Calculated properties

According to DFT (r2SCAN), hexagonal PtLaSb (space group P6<sub>3</sub>mc) has a density of 9.90 g/cc, an energy above the convex hull of competing phases of -96 meV/atom, a cohesive energy per atom of 5.38 eV atom⁻¹ and a total DOS at the Fermi energy of 0.20 per eV per atom.